Calculated properties

RbTlO2 [R-3m, #166]
functional: PET-OMAD-S (machine-learned potential)
volume: 16.6 A^3/atom

W5Nb3 [R32, #155]
functional: PBEsol
resistivity ρ at 300 K: 48.6 μΩ cm